DFT results

## C4Ti3W [R-3m, #166], (0001)-plane biaxial strain: -1%
PET-OMat-S (machine-learned potential) results
ΔE vs. the undeformed cell: 3.593 meV atom⁻¹
average in-plane stress (tensile positive): -5.688 GPa

## ordered Al0.5Ga0.5P0.5As0.5 [Pmc21, #26], 1 GPa
DFT (PBEsol) results
remark: without LO-TO splitting
highest optical phonon frequency at Γ: 437 cm⁻¹